Calculated properties

PBEsol run on ScPd2Sn, (10-10) film, about 12 Å thick (on the ordered crystal's own axes), with Ag for the outermost Pd finished: nearest-neighbor distance averaged over all atoms = 2.694 Å, height difference Δz between the highest and lowest atoms = 10.37 Å, substituent–host nearest-neighbor distance in the film = 2.730 Å
r2SCAN run on MnCo2InN (P2/m, #10), Sn on the In site, site fraction 1/6 (remark: not the ground state) finished: substitution energy = 0.37 eV